Task: estimate the r²SCAN result for Zn₂SiO₄-IV.
Answer: density 4.59 g/cm³, energy above competing phases 45 meV/atom and cohesive energy 4.93 eV/atom
As measured, Zn2SiO4 (willemite, R-3) has a density of 4 g/cm³.

Q: What does r²SCAN give for Rb₂Zn₃S₄ (space group Ibam)?
A: The density is 3.81 g/cm³, the energy above competing phases is -25 meV/atom and the cohesive energy is 3.13 eV/atom.

Q: What does r2SCAN+rVV10 give for Sc₅CN₄ (space group I4/m)?
A: The density is 4.20 g/cm³, the energy above competing phases is 100 meV/atom, the cohesive energy is 6.63 eV/atom and the states at Fermi level is 0.28 per eV per atom.

Task: estimate the r2SCAN+rVV10 result for thortveitite-type Lu₂Si₂O₇.
Answer: density 6.25 g/cm³, energy above competing phases -20 meV/atom and cohesive energy 7.02 eV/atom
Experiment gives it a density of 6.1 g/cm³ (type C (monoclinic), powder, X-ray density).

Q: What does r²SCAN give for SrNi₁₀P₆ (space group Pnma)?
A: The density is 6.47 g/cm³, the energy above competing phases is 3 meV/atom, the cohesive energy is 4.71 eV/atom and the states at Fermi level is 0.49 per eV per atom.

Q: What does r²SCAN give for TaNi₁₅Sb₄ (space group P4/mmm)?
A: The density is 10.29 g/cm³, the energy above competing phases is 36 meV/atom, the cohesive energy is 4.53 eV/atom and the states at Fermi level is 0.68 per eV per atom.

Q: What does r2SCAN+U give for Ba₃Fe₂O₆ (space group R3̄c)?
A: The density is 5.08 g/cm³ and the energy above competing phases is 28 meV/atom.

Q: What does HSE06 give for Ca₁₆N₈SeF₇ (space group P1̄)?
A: The density is 3.05 g/cm³ and the energy above competing phases is 66 meV/atom.

Task: estimate the r²SCAN result for Ni₂₅Si₉ (space group P3) (no spin).
Answer: density 7.90 g/cm³, cohesive energy 5.10 eV/atom and states at Fermi level 0.524 per eV per atom

Q: What does r2SCAN+rVV10 give for MgZn₂Te₂S (space group Imm2)?
A: The density is 4.65 g/cm³, the energy above competing phases is 74 meV/atom and the cohesive energy is 3.06 eV/atom.

Task: estimate the r2SCAN+rVV10 result for Ho4Se3 (space group R-3m).
Answer: density 8.63 g/cm³, energy above competing phases 28 meV/atom and states at Fermi level 0.38 per eV per atom

Task: estimate the r2SCAN+rVV10 result for Sr₃Al₂O₆ (space group R3̄c).
Answer: density 4.10 g/cm³, energy above competing phases 22 meV/atom and cohesive energy 6.00 eV/atom